First-principles data

Q: What does PBEsol give for Ga7As5Sb2 (I-4m2)?
A: The formation energy per atom is -0.23 eV per atom.

Q: What does r²SCAN give for Cs3Ag2Cl2Br3 (I4/mmm)?
A: The formation energy per atom is -1.55 eV per atom.